Compound  Space group  Method  Remark  E$_{mix}$ (ref. MgSe and ZnSe, both Fm$\bar{3}$m) [meV per atom]
MgZn3Se4  Pm-3m  optB88-vdW  doubtful: the cell and its end members may not have kept one structure  11.58